Calculated properties

With HSE06, we obtain for N_O near the a-Al$_2$O$_3$/a-InGa$_3$Zn$_2$O$_8$ interface (mixed Al/Ga/Zn coordination (1/1/1), 0.2 Å inside a-InGa$_3$Zn$_2$O$_8$ from interface 1) (remark: one site in one model) a total spin magnetization in charge state 0 of 1 Bohr magnetons, a d(N–Ga), shortest bond of the N atom, q = 0 of 1.893 Å, an intrinsic atomic orbital (IAO) partial charge of N in charge state 0 of -0.86 e and a largest Hirshfeld-projected spin on any one atom, an N atom, charge state 0 of 0.77 Bohr magnetons. Calculations on a Ga atom (bonded to 5 O; to 6 O without the defect; 3.78 Å from the defect) at an O vacancy (charge 0; the missing O was bonded to 4 Ga; nearest metals Ga at 2.0 Å, Ga at 2.1 Å, Ga at 2.3 Å, Ga at 2.3 Å and Ga at 3.1 Å) in am-Ga$_2$O$_3$ with LAK on r2SCAN geometries (remark: such values missed their lab check; a learned potential made the glass) yield a ⁷¹Ga NMR quadrupolar coupling parameter C_Q of -8.6 MHz. With G0W0@ωB97X-D3(BJ)//ωB97X-D3(BJ), we obtain for gaseous Pt(CO)4 (name: tetracarbonylplatinum) (remark: not checked against measurements) an ionisation energy of occupied level 7, counted from the highest, degenerate levels grouped of 35.3 eV. Calculations on a Cl atom (in Cl4Mo; bonded to Mo, and to Ag of the surface; one of 3 alike) of the adsorbed product of the step MoCl5 → MoCl4* + Cl* on bare Ag(111) (coverage 0.87 per nm²) with RPBE ΔSCF on r2SCAN+rVV10 geometries (remark: its lab check passed, but had no case like this; may be in another magnetic state; the product may have lower forms) yield a BE(Cl 2p3/2) relative to the Fermi edge with single-line experimental calibration of 197.07 eV. With LAK on r2SCAN geometries, we obtain for an In atom (bonded to 6 O; 3.14 Å from the defect) at interstitial H (charge -1; as a hydroxyl; nearest metals Zn at 2.6 Å, In at 2.7 Å, In at 3.0 Å, In at 3.1 Å and In at 3.1 Å) in amorphous In-Ga-Zn-O (In:Ga:Zn = 2:1:1) (remark: such values missed their lab check, which had only other elements; a learned potential made the glass; metals trap two of the electrons, and in HSE06 such forms are almost never as stable as charge +1; includes a lasting rearrangement of the glass; the sign means little, as η is near 1) a C_Q (e²qQ/h) of ¹¹⁵In of 136 MHz. Calculations on an O atom (bonded to 1 In, 1 Ga and 1 Zn; 3.50 Å from the defect) at an O vacancy with one H 3.5 Å away (charge -1; as H on metal; the missing O was bonded to 1 In and 2 Ga; the metals nearest to the vacant site are In at 1.5 Å, Ga at 1.7 Å, In at 2.6 Å, Ga at 2.9 Å and Ga at 3.2 Å) in amorphous In-Ga-Zn oxide (In:Ga:Zn = 1:2:1) with r2SCAN (remark: such values missed their lab check; a learned potential made the glass; metals trap two of the electrons, and in HSE06 such forms are almost never as stable as charge +1) yield an electric quadrupole coupling constant C_Q of the O-17 nucleus of 2.79 MHz and a η (EFG) of 0.40. Calculations on P on Si's site near the interface of nitrided SiO2 on the polar faces of 4H-SiC (5.8 Å into 4H-SiC from interface 1, Si face (0001) of 4H-SiC against nitrided SiO$_2$) with HISS (remark: one site in one model; shallow levels aren't counted) yield an equilibrium defect charge for any Fermi-level position in the band gap of 4H-SiC of 1 e. Calculations on a single B adatom on W(100) with transition-state theory on r2SCAN+rVV10 (remark: this method missed its lab check on barriers; the slab's magnetism may be an artefact) yield an adatom hop rate per path along the easy diffusion direction at 25 °C of 5.6e-25 s⁻¹, an adatom hop rate per path along the easy diffusion direction at 100 °C of 1.9e-17 s⁻¹, an adatom hop rate per path along the easy diffusion direction at 250 °C of 7.1e-09 s⁻¹ and an adatom hop rate per path along the easy diffusion direction at 400 °C of 0.00041 s⁻¹. Calculations on the ($\mathrm{Si_{Al}}$ + $\mathrm{V_{N}}$) complex in 2H-AlN (total magnetic moment 1 μB for q = +3 and 0 μB for q = +2, metastable configuration at q = +3) with HSE06 (remark: one charge is never the lowest (negative U); the pair isn't bound at some charges; such values missed their lab check) yield a Franck–Condon relaxation energy in charge state +3 after a vertical transition from charge state +2 of 1.09 eV, a Huang-Rhys parameter for charge state +3, from the relaxed geometry of charge state +2 of 29, an effective vibrational quantum ħΩ at charge +3 along the generalized coordinate Q between charge states +3 and +2 of 32 meV, a Franck–Condon relaxation energy in charge state +2 after a vertical transition from charge state +3 of 1.20 eV, a Huang-Rhys parameter for charge state +2, from the relaxed geometry of charge state +3 of 29 and an effective vibrational quantum ħΩ at charge +2 along the generalized coordinate Q between charge states +3 and +2 of 37 meV. Calculations on CHCCHCHCO adsorbed on the Ir (100) facet with optB88-vdW//rev-vdW-DF2 (remark: the same calculation in rev-vdW-DF2 missed its lab check) yield an energy of formation from CH$_4$(g), H$_2$O(g) and H$_2$(g) of 4.19 eV. With PBEsol on HSE06 geometries, we obtain for an O vacancy with added N (charge -1; 1.7 Å into the amorphous SiO2 from the interface; nearest its centre are N at 0.0 Å, Si at 1.7 Å and Si at 1.7 Å) in a stack of amorphous SiO$_2$ on an amorphous InGaZnO$_4$ substrate (structural model 2) (remark: atoms' shifts narrowly missed their lab check; one small model of the interface) an initial-state O 1s BE shift due to the defect for the atom with the highest of 3 distinct values 2.7 Å from its center of -0.04 eV, an initial-state O 1s core-electron binding energy shift (ΔCEBE) induced by the defect on one atom lying 2.8 Å from its centre, the lower in value of 2 classes at that radius of -0.48 eV, a defect-induced O 1s XPS binding energy shift in the initial-state approximation for the one atom of the higher-valued of 2 types located 2.8 Å from the center of the defect of -0.16 eV, a defect-induced O 1s XPS binding energy shift in the initial-state approximation, averaged over 2 atoms located 3.2 Å from the center of the defect of -0.12 eV, an initial-state Si 2p BE with the defect minus that without it, for one atom 3.2 Å from the defect center of -0.22 eV and an initial-state O 1s BE with the defect minus that without it, for one atom 3.3 Å from the defect center of -0.13 eV. With r2SCAN, we obtain for the ($\mathrm{Mo_{W}}$ + $\mathrm{H_{i}}$) complex in 2H-WS$_2$ (2H polytype, at the measured lattice, charge +1, Cs symmetry, local vibrational mode: the highest of 5) a harmonic frequency of 1590 1/cm and a harmonic vibrational frequency of the deuterated defect (H → D) of 1127 1/cm. With HSE06, we obtain for B≡Si3 in place of •Si≡Si3 near the (001) Si/Al$_2$O$_3$ interface (in the silicon, 0.9 Å away from interface 1 with Al$_2$O$_3$, top (001) face) (remark: one site in one model) a total spin magnetization in charge state -2 of 0.00 Bohr magnetons, a d(B–Si), shortest bond of the B atom, q = -2 of 2.004 Å and an intrinsic atomic orbital (IAO) partial charge of B in charge state -2 of -0.96 e. With rev-vdW-DF2, we obtain for an ordered monolayer of the carboxylic acid C5H10O2 (R-COOH → RCOO* + H*, R = butyl, H* on a surface anion) on clean Cu$_2$O(111) (packing density 4.84 molecules/nm², 3 per supercell) (remark: this kind of calculation missed its lab check; such tilts were far too large; a non-stoichiometric surface may be more stable; not every molecule is bonded to the surface; protons moved, so the layer isn't quite the equation's product; includes a rearrangement of the surface) an average angle between the molecular tails and the surface normal of 44.3 deg. Calculations on a surface O atom (bonded to H and 2 La, and to Si of the adsorbate; donating an H bond to O; 0.2 Å above the adsorbate-free surface's top heavy atom) beside the adsorbed product of the step O-H* + Si2Cl6 → O-Si(SiCl3)Cl2* + HCl (SiCl3 = trichlorosilyl) on hydroxylated hexagonal La$_2$O$_3$(0001) (10.0 OH/nm²) (surface coverage 0.83 nm⁻²) with r2SCAN ΔSCF on r2SCAN+rVV10 geometries (remark: its lab check passed, but had no case like this; one of several forms of this termination; the surface is metastable, as it has a lower form; the substrate's O line converged slowly; the product may have lower forms) yield an initial-state part of BE(O 1s) − BE(substrate O 1s) of 2.02 eV. With DD-PBE0 on HSE06 geometries, we obtain for the ($\mathrm{In_{Hf}}$ + $\mathrm{Nb_{Hf}}$) complex in monoclinic HfO$_2$ in P2$_1$/c (charge -1, spin 1/2, about C1 symmetry, nucleus: O with 1 Nb at 1.94 Å, 1 Hf at 2.10 Å and 1 In at 2.13 Å, 1.94 Å from the atom with the most spin) (remark: the sign means little, as η is near 1) an eQV_zz/h at the ¹⁷O nucleus of -1.47 MHz. With PBEsol, we obtain for randomly placed Ir atoms on Co sites in CoSi2 in Fm-3m (12.1 per 100 lattice sites, or 36% of the Co sites) (remark: a cell changed shape, which a film might not allow) a crystallographic density D$_x$ of 6.74 g/cc and a relative volume difference from the pristine crystal with the same number of sites (uncertain by 0.5 percentage points or more) of 7.2 %. Calculations on Me-amd adsorbed on Ru(10-15) precovered with 17.7 Si per nm² (1.69 nm² cell, Me-amd: N,N'-dimethylacetamidinate) with rev-vdW-DF2 (remark: this method missed its lab check on clean surfaces; the surface itself rearranges; the layer rearranges into a lower form than its reference; the layer is metastable) yield an energy of formation from CH$_4$(g), NH$_3$(g) and H$_2$(g) of 2.63 eV. Calculations on the cleavage of CHCHCHCHC* into CHCCHCHC* and H* on Al/Cu-terminated η2-CuAl(001) (setting with b shortest and a longest) with r2SCAN+rVV10//rev-vdW-DF2 (remark: not checked against measurements) yield an energy of reaction with all species adsorbed separately of 0.47 eV. Calculations on the band of the rock of CH3 bonded to Si (the highest in wavenumber of 3 such; 3 modes per cell) at the reacting site after the step Hf-O-H* + SiMe3(NMe2) → Hf-O-SiMe3* + HNMe2 (earlier: HfCl4 binds at O-H and loses Cl as HCl, then H2O replaces the grafted group's Cl with OH, releasing HCl (three times)) on (101)-oriented alpha-cristobalite SiO$_2$ with 4.9 Q3 Si-OH surface sites per nm² (slab model with a cell area of 1.6 nm²) with r2SCAN+rVV10 (remark: such values missed their lab check in r2SCAN+rVV10; the product may have lower forms) yield a ν̃_harm of the band's lowest-wavenumber component of 850 1/cm, a position of the band's highest-lying mode in the harmonic approximation of 868 1/cm, a harmonic vibrational wavenumber for light polarised along the surface normal of 867 1/cm and a harmonic vibrational wavenumber for polarisation in the surface plane of 857 1/cm. Calculations on Al–Cl bond cleavage (Al(N(CH$_3$)$_2$)2Cl* → Al(N(CH$_3$)$_2$)2* + Cl*) on the Al/Ru termination of RuAl(110) with r2SCAN+rVV10//rev-vdW-DF2 (remark: the same calculation in rev-vdW-DF2 missed its lab check; the slab's lower magnetic state isn't used; the top lies below the separated reactants or products) yield an intrinsic activation energy of the surface step, from the adsorbed reactant of 0.42 eV and an apparent activation barrier, referenced to the gas-phase reactant of -2.90 eV. Calculations on a surface Mo atom (bonded to 10 Mo, and to F of the adsorbate; 0.1 Å above the adsorbate-free surface's top heavy atom) beside reacted SiMe3F (split into C2H6FSi (on Mo) and CH3 (on Mo)) on Mo(110) (clean surface) (surface coverage 0.89 nm⁻²) with PBEsol ΔSCF on r2SCAN+rVV10 geometries (remark: its lab check passed, but had no case like this; other products may be lower) yield a BE(Mo 3d5/2) relative to the Fermi edge with single-line experimental calibration of 227.84 eV and a Mo 3d5/2 relative binding energy (substrate line set to zero) of -0.05 eV. Calculations on a Ga atom (neighbours O at 1.83, 1.85, 1.85 and 1.87 Å; nearest metal Ga at 3.02 Å; 2.35 Å from the defect) at interstitial H (charge +1; as a hydroxyl; nearest metals Ga at 2.4 Å, Zn at 2.5 Å, Ga at 3.2 Å, Ga at 3.3 Å and In at 3.4 Å) in InGaZnO$_4$ (amorphous, quench rate = 270 K/ps) with r2SCAN (remark: such values missed their lab check; a learned potential made the glass) yield a ⁷¹Ga NMR quadrupolar coupling parameter C_Q of -13.0 MHz and a η (EFG) of 0.78. Calculations on an isolated slab with 6 metal-atom layers built from bulk P21/c Hf$_{0.5}$Zr$_{0.5}$O$_2$ in the ($\bar{1}$11) orientation (Hf and Zr in alternate planes, with 2 H2O taken up on each face, doped with 1 La for Hf and 1 interstitial H per 44 Å² cell, dopants in the outermost cation layer at the face with the higher vacuum level before doping) with r2SCAN on r2SCAN+rVV10 geometries (remark: the same calculation in r2SCAN+rVV10 missed its lab check) yield a ΔE$_{seg}$ referenced to the film's central layers (negative if exothermic) of -1.522 eV per La. Calculations on a Ga atom (with a share of the trapped electrons; neighbours O at 1.88, 1.91 and 1.93 Å; nearest metal In at 2.66 Å; 1.38 Å from the defect) at an O vacancy (charge 0; the missing O was bonded to 1 In and 2 Ga; nearest metals Ga at 1.4 Å, In at 2.0 Å, Ga at 2.7 Å, Ga at 2.9 Å and Ga at 3.3 Å) in amorphous In-Ga oxide (In:Ga = 1:5) with HSE06 on r2SCAN geometries (remark: such values missed their lab check; a learned potential made the glass) yield a ⁷¹Ga NMR quadrupolar coupling parameter C_Q of -17.5 MHz and a η (EFG) of 0.54. Calculations on gaseous IrCp(N2) (name: (cyclopentadienyl)(dinitrogen)iridium) with G0W0@ωB97X-D3(BJ)//ωB97X-D3(BJ) (remark: not checked against measurements) yield an ionisation energy of occupied level 7, counted from the highest, degenerate levels grouped of 10.6 eV, an ionisation energy of occupied level 8, counted from the highest, degenerate levels grouped of 10.8 eV, an ionisation energy of occupied level 9, counted from the highest, degenerate levels grouped of 13.5 eV, an ionisation energy of occupied level 10, counted from the highest, degenerate levels grouped of 13.5 eV, an ionisation energy of occupied level 11, counted from the highest, degenerate levels grouped of 13.9 eV and an ionisation energy of occupied level 12, counted from the highest, degenerate levels grouped of 14.3 eV. With r2SCAN, we obtain for S diffusion along the symmetrical [1$\bar{1}$0] tilt boundary (Σ = 3, (111) boundary plane) in face-centred cubic Rh (remark: this method missed its lab check) a segregation energy from the energetically most favorable site in bulk rhodium (negative if exothermic) of -0.08 eV. Calculations on wurtzite Al$_{0.67}$Sc$_{0.33}$N with 4.17% Ca and 4.17% Hf on the cation sublattice (zero stress, one Al$_{28}$Sc$_{16}$Hf$_2$Ca$_2$N$_{48}$ special quasirandom structure (SQS)) with HSE06 (remark: this method missed its lab check) yield a calculated band gap E$_g$ (counting any defect levels) of 4.19 eV. With r2SCAN+rVV10, we obtain for a wurtzite-structured Al$_{0.86}$Sc$_{0.14}$N(0001) thin film with nitrogen-terminated WN(0001) top and bottom electrodes shorted together (8 cation layers thick, ordered alloy with zigzag minority-cation chains, NiAs-type WN strained to match the film, abrupt interfaces, single domain) (remark: the same calculation in HSE06 missed its lab check; an electrode reconstructed) a φ$_{Bn}$ at the interface where P points from the electrode into the film of 3.02 eV, an electron barrier Φ$_e$ at the interface with positive bound polarization charge of 3.35 eV, a Φ$_p$ (P pointing away from the interface) of 0.90 eV and a hole SBH at the interface on the head side of the polarization vector of 0.58 eV. With r2SCAN, we obtain for polar orthorhombic Hf$_{0.5}$Zr$_{0.5}$O$_2$ (space group Pca2_1) with 6.25% of the cations replaced by Ba and 12.5% by Nb (zero stress, single Hf$_{13}$Zr$_{13}$Nb$_4$Ba$_2$O$_{64}$ SQS cell, homogeneous polarization switching with polar and spacer layers interchanged) (remark: the same calculation in r2SCAN+rVV10 missed its lab check; another path to the same state is lower; real films switch at far lower fields) an intrinsic switching field from the maximum slope of the energy path, forward of 7.9 MV/cm and an intrinsic coercive field from the maximum slope of the switching path, backward of 6.8 MV/cm. Calculations on an O vacancy holding one H (charge 0; as H on metal; the missing O was bonded to 1 In and 2 Ga; nearest metals Ga at 1.7 Å, In at 2.2 Å, Ga at 2.9 Å, Ga at 3.2 Å and Ga at 3.6 Å) in amorphous In-Ga-Zn oxide (In:Ga:Zn = 1:4:1) with HSE06 on r2SCAN geometries (remark: not checked against measurements; a learned potential made the glass; it may ionize in a larger cell; this form is never the stable one in HSE06) yield a square root of the second central moment of the full EPR spectrum due to In, Ga and H hyperfine interactions of 135.0 mT, a second-moment width √M$_2$ of the full In, Ga and H ESR hyperfine envelope omitting the nucleus with the largest share of M$_2$ of 12.0 mT and a spin participation number divided by the number of atoms in the cell (N ≈ 170) of 0.028. Calculations on an Si vacancy containing added H near the interface of HfO$_2$ with the (001) face of Si (in the silicon, 3.1 Å away from interface 1 with HfO$_2$, top (001) face) with HSE06 (remark: one site in one model; the passivant doesn't stay bonded at the defect; the defect moves or rebonds away from this site; its depth differs with its charge; this method missed its lab check) yield an isotropic 29Si hyperfine parameter at the most spin-polarized atom in charge state +2 of -446.0 MHz.